Simulation summary

[PBEsol+DMFT] anti-CdI2-type Ti2O, uniaxial [1-100] strain of -2%: largest persistent d-electron local moment in the paramagnet = 0.056 Bohr magnetons, instantaneous d-shell moment (maximum over sites) = 1.575 Bohr magnetons, mass enhancement m*/m = 1.219
[PBEsol+DMFT] NbCr2C2N [Amm2, #38]: largest persistent d-electron local moment in the paramagnet = 0.094 Bohr magnetons, instantaneous d-shell moment (maximum over sites) = 1.865 Bohr magnetons, mass enhancement m*/m = 1.207
[PBEsol+DMFT] In2Ga2TiN5 [R3m], on the lattice of In2Ga2AlN5: largest persistent d-electron local moment in the paramagnet = 0.227 Bohr magnetons, instantaneous d-shell moment (maximum over sites) = 1.374 Bohr magnetons, mass enhancement m*/m = 1.210
[PBEsol+DMFT] Ta2W4Mo [R-3m, #166]: largest persistent d-electron local moment in the paramagnet = 0.052 Bohr magnetons, instantaneous d-shell moment (maximum over sites) = 1.706 Bohr magnetons, mass enhancement m*/m = 1.011
[PBEsol+DMFT] NiWO4 [P2/c], -2% biaxial strain in the (001) plane (remark: not the ground state): largest persistent d-electron local moment in the paramagnet = 1.835 Bohr magnetons, instantaneous d-shell moment (maximum over sites) = 1.885 Bohr magnetons
[PBEsol+DMFT] Ir5Co [P4/mmm, #123]: largest persistent d-electron local moment in the paramagnet = 0.687 Bohr magnetons, instantaneous d-shell moment (maximum over sites) = 1.631 Bohr magnetons, mass enhancement m*/m = 1.427
[PBEsol+DMFT] Mn2CoAl [F-43m], +1.5% shear strain between [110] and [001]: largest persistent d-electron local moment in the paramagnet = 3.157 Bohr magnetons, instantaneous d-shell moment (maximum over sites) = 3.414 Bohr magnetons
[PBEsol+DMFT] V2SbS [R3m, #160]: largest persistent d-electron local moment in the paramagnet = 0.883 Bohr magnetons, instantaneous d-shell moment (maximum over sites) = 2.125 Bohr magnetons, mass enhancement m*/m = 1.824
[PBEsol+DMFT] Zr3V3N4 [R32]: largest persistent d-electron local moment in the paramagnet = 0.191 Bohr magnetons, instantaneous d-shell moment (maximum over sites) = 1.782 Bohr magnetons, mass enhancement m*/m = 1.191
[PBEsol+DMFT] Heusler FeCo2Ge [Fm-3m]: largest persistent d-electron local moment in the paramagnet = 2.573 Bohr magnetons, instantaneous d-shell moment (maximum over sites) = 2.761 Bohr magnetons
[PBEsol+DMFT] PtPd2Cd [P4/mmm], on the lattice of PtPd2In: largest persistent d-electron local moment in the paramagnet = 0.045 Bohr magnetons, instantaneous d-shell moment (maximum over sites) = 0.631 Bohr magnetons, mass enhancement m*/m = 1.041
[PBEsol+DMFT] ZrTiRh [P4/nmm, #129]: largest persistent d-electron local moment in the paramagnet = 0.080 Bohr magnetons, instantaneous d-shell moment (maximum over sites) = 1.618 Bohr magnetons, mass enhancement m*/m = 1.111
[PBEsol+DMFT] layered LiNbO2, +0.8% (11-20) biaxial strain: largest persistent d-electron local moment in the paramagnet = 0.033 Bohr magnetons, instantaneous d-shell moment (maximum over sites) = 1.512 Bohr magnetons
[PBEsol+DMFT] Fe7Ni [Im-3m, #229]: largest persistent d-electron local moment in the paramagnet = 2.076 Bohr magnetons, instantaneous d-shell moment (maximum over sites) = 2.503 Bohr magnetons
[PBEsol+DMFT] LaIrRh [Imma, #74]: largest persistent d-electron local moment in the paramagnet = 0.051 Bohr magnetons, instantaneous d-shell moment (maximum over sites) = 1.247 Bohr magnetons, mass enhancement m*/m = 1.052
[PBEsol+DMFT] CrMoPt8 [P4/m]: largest persistent d-electron local moment in the paramagnet = 2.976 Bohr magnetons, instantaneous d-shell moment (maximum over sites) = 3.399 Bohr magnetons
[PBEsol+DMFT] Y2TiInN [P4/mmm]: largest persistent d-electron local moment in the paramagnet = 0.785 Bohr magnetons, instantaneous d-shell moment (maximum over sites) = 1.655 Bohr magnetons, mass enhancement m*/m = 2.277
[PBEsol+DMFT] NiSbAs [Pmn2_1, #31]: largest persistent d-electron local moment in the paramagnet = 0.059 Bohr magnetons, instantaneous d-shell moment (maximum over sites) = 1.003 Bohr magnetons, mass enhancement m*/m = 1.110
[PBEsol+DMFT] Mn2FeZn [F-43m]: largest persistent d-electron local moment in the paramagnet = 3.359 Bohr magnetons, instantaneous d-shell moment (maximum over sites) = 3.563 Bohr magnetons
[PBEsol+DMFT] LaTi2Zn [P4/mmm, #123]: largest persistent d-electron local moment in the paramagnet = 0.274 Bohr magnetons, instantaneous d-shell moment (maximum over sites) = 1.729 Bohr magnetons, mass enhancement m*/m = 1.227
[PBEsol+DMFT] Ti2ZrMoC4 [Pmmm, #47]: largest persistent d-electron local moment in the paramagnet = 0.081 Bohr magnetons, instantaneous d-shell moment (maximum over sites) = 1.723 Bohr magnetons, mass enhancement m*/m = 1.064
[PBEsol+DMFT] Sr2Ni3 [P-3m1, #164]: largest persistent d-electron local moment in the paramagnet = 0.178 Bohr magnetons, instantaneous d-shell moment (maximum over sites) = 0.981 Bohr magnetons, mass enhancement m*/m = 1.642
[PBEsol+DMFT] LiNi4Sb [F-43m, #216]: largest persistent d-electron local moment in the paramagnet = 0.144 Bohr magnetons, instantaneous d-shell moment (maximum over sites) = 0.998 Bohr magnetons, mass enhancement m*/m = 1.673
[PBEsol+DMFT] VSiW [I4mm, #107]: largest persistent d-electron local moment in the paramagnet = 0.224 Bohr magnetons, instantaneous d-shell moment (maximum over sites) = 1.815 Bohr magnetons, mass enhancement m*/m = 1.164
[PBEsol+DMFT] VAu4 [I4/mmm], +1.5% biaxial strain in the (001) plane: largest persistent d-electron local moment in the paramagnet = 1.847 Bohr magnetons, instantaneous d-shell moment (maximum over sites) = 2.566 Bohr magnetons, mass enhancement m*/m = 2.969
[PBEsol+DMFT] SrCaRu2Ge2 [P4mm]: largest persistent d-electron local moment in the paramagnet = 0.022 Bohr magnetons, instantaneous d-shell moment (maximum over sites) = 1.412 Bohr magnetons, mass enhancement m*/m = 1.083
[PBEsol+DMFT] LiMnO2 [P2/c]: largest persistent d-electron local moment in the paramagnet = 3.859 Bohr magnetons, instantaneous d-shell moment (maximum over sites) = 3.941 Bohr magnetons
[PBEsol+DMFT] PdSe2Br6 [P-1, #2], pressure: 2 GPa: largest persistent d-electron local moment in the paramagnet = 0.000 Bohr magnetons, instantaneous d-shell moment (maximum over sites) = 0.791 Bohr magnetons
[PBEsol+DMFT] CaNbO3 [R-3c]: largest persistent d-electron local moment in the paramagnet = 0.219 Bohr magnetons, instantaneous d-shell moment (maximum over sites) = 1.496 Bohr magnetons, mass enhancement m*/m = 1.282
[PBEsol+DMFT] Zr2PdAl3 [R-3m], -1.5% uniaxial strain along [1-100]: largest persistent d-electron local moment in the paramagnet = 0.011 Bohr magnetons, instantaneous d-shell moment (maximum over sites) = 0.767 Bohr magnetons, mass enhancement m*/m = 1.002
[PBEsol+DMFT] Fe2CoSi [I-4m2, #119]: largest persistent d-electron local moment in the paramagnet = 2.421 Bohr magnetons, instantaneous d-shell moment (maximum over sites) = 2.661 Bohr magnetons
[PBEsol+DMFT] Mn4Pd3Ni [P4/mmm, #123]: largest persistent d-electron local moment in the paramagnet = 3.991 Bohr magnetons, instantaneous d-shell moment (maximum over sites) = 4.070 Bohr magnetons